DFT results

Q: What does DFT-PBEsol give for a (001)-oriented surface of B1 YN (4.9 Å film)?
A: The calculated band gap is 0.56 eV.
Measurements on bulk YN (Fm-3m) find a band gap of 1.5 eV.

Q: What does DFT-PBEsol give for BaPd2PSb in Cm?
A: The calculated band gap is 0.00 eV.